Calculated properties

PET-MAD-S 1.6 (machine-learned potential) run on BaSnF6 in Fm-3m finished: lowest zone-centre optic mode frequency (negative when imaginary) = 15.52 cm⁻¹
optB88-vdW run on CaRhN in P4/mmm finished: lowest zone-centre optic mode frequency (negative when imaginary) = 159.3 cm⁻¹
PET-OMat-S (machine-learned potential) run on TiTa4Mo in C2/m finished: lowest zone-centre optic mode frequency (negative when imaginary) = 97.68 cm⁻¹
GGA-PBEsol run on VCr7 in I4/mmm finished: lowest zone-centre optic mode frequency (negative when imaginary) = 191.8 cm⁻¹